r²SCAN+rVV10 run on adsorbed Mn monomer at a type-B step (triangular microfacet) on Al(111) (remark: this method missed its lab check on metal adatoms; the adatom is metastable, as it's lower once it enters or rearranges the surface) finished: adsorption energy of the adatom attached to the step from the lower terrace, free-atom reference (negative = bound) = -2.978 eV